PET-MAD-S 1.6+D3(BJ) (machine-learned potential) run on Cs2AgCuBr6 (I4/mmm), +2% biaxial strain in the (001) plane finished: cell volume per atom = 31.8 A^3/atom
GGA-PBEsol run on CaZrWO6 (P312) finished: cell volume per atom = 13.4 A^3/atom
PET-MAD-S 1.6 (machine-learned potential) run on GaBSbAs (Pmm2) (remark: without LO-TO splitting) finished: maximum zone-center phonon frequency (no LO-TO splitting) = 573 cm-1
PET-OMat-S (machine-learned potential) run on TaVPd4Ni2 (C222) finished: formation energy from the elements = -0.30 eV per atom
r2SCAN+rVV10 run on InSnBi (P-43m) (remark: doubtful) finished: mean density of states in a window of roughly ±0.4 eV centred on EF = 0.547 states/eV per atom
PET-OMAD-S+D3(BJ) (machine-learned potential) run on Lu3ScSb4 (Pm-3m), -1.5% uniaxial strain along [111] finished: E_strain = -0.089 meV/atom, tension-positive uniaxial stress = 0.095 GPa
SG4 run on Rh4NiAuZn6 (I4/mmm) finished: mean density of states in a window of roughly ±0.4 eV centred on EF = 0.465 states/eV per atom
MS0 run on C10H8N2Se2 (P21/c) (remark: doubtful: it includes the strain energy of another functional's geometry) finished: formation energy from the elements = 0.00 eV per atom
r2SCAN meta-GGA run on Ti2Nb2IrCu (P4/mmm) finished: mean density of states in a window of roughly ±0.2 eV centred on EF = 0.883 states/eV per atom
WC run on NaAgTlAlS4 (I-4), constrained to the CuAgTlAlS4 lattice finished: electron effective mass m* = 0.28 m₀
HSE06 hybrid DFT run on Au3GaSbBi (P21/m) (remark: doubtful: it includes the strain energy of another functional's geometry) finished: formation energy from the elements = -0.04 eV per atom
DD-PBE0+SOC run on CsRb3P2Br10 (Pmm2), at p = 1.5 GPa finished: calculated band-gap energy = 3.92 eV